Calculated properties

Al4 Ga1 In2 N8 Sc1 (Cm, No. 8)
functional: PBE
remark: doubtful
direction-averaged hole mass mh (harmonic mean): 0.723 m_e